First-principles data

Within HSE06, a hcp elemental barium(10-10) slab (3.8 Å thin film) (remark: doubtful: it includes the strain energy of another functional's geometry) is found to have a γ_surf of 0.37 J m-2.

Within PBEsol, a Sc2Ge2Se5(010) slab [No. 8] (10.9 Å thin film) is found to have a γ_surf of 0.29 J m-2.

a RhInBi(110) slab [No. 216] (16.0 Å thin film) was studied in r2SCAN, where its γ_surf equals 0.76 J m-2.

a Rh4NiIn5(110) slab [No. 123] (6.6 Å thin film) was studied in r2SCAN+rVV10, where its γ_surf equals 1.49 J m-2.

Within r2SCAN+D3(BJ), a Ca2Cu2Si(010) slab [No. 15] (11.0 Å thin film) is found to have a γ_surf of 1.17 J m-2.

The (010) surface of TiCoNi2Al2 [Cmmm] (12.4 Å film) was studied in vdW-DF2 (remark: doubtful: it includes the strain energy of another functional's geometry), where its γ_surf equals 1.06 J m-2.

a VW2Si6(001) slab [No. 21] (6.4 Å thin film) was studied in HISS (remark: doubtful: it includes the strain energy of another functional's geometry), where its γ_surf equals 2.52 J m-2.

The (10-10) surface of LaIrSn [P-62m] (6.4 Å film) was studied in SG4 (remark: doubtful: it includes the strain energy of another functional's geometry), where its γ_surf equals 1.26 J m-2.

Within PBEsol, a TaMo3CN(100) slab [No. 44] (8.5 Å thin film) is found to have a γ_surf of 2.35 J m-2.

Within r2SCAN+rVV10, a caesium tetrachloroaluminate(100) slab [No. 62] (17.5 Å thin film) is found to have a γ_surf of 0.19 J m-2.

a Sc5MnCu4(110) slab [No. 123] (4.5 Å thin film) was studied in PBEsol, where its γ_surf equals 1.33 J m-2.

a Rh3Pt(100) slab [No. 139] (3.8 Å thin film) was studied in HISS (remark: doubtful: it includes the strain energy of another functional's geometry), where its γ_surf equals 2.65 J m-2.

Within PET-OMAD-S (machine-learned potential), a BaCaCdPAs(100) slab [No. 36] (6.5 Å thin film) is found to have a γ_surf of 0.86 J m-2.

an Ag9Cu(101) slab [No. 83] (13.5 Å thin film) was studied in PBEsol, where its γ_surf equals 1.27 J m-2.

Within HSE06, a Hf5RhSb2(100) slab [No. 140] (10.9 Å thin film) (remark: doubtful: it includes the strain energy of another functional's geometry) is found to have a γ_surf of 1.34 J m-2.

a Mg3Y3CuSi2(10-10) slab [No. 189] (6.2 Å thin film) was studied in r2SCAN, where its γ_surf equals 1.38 J m-2.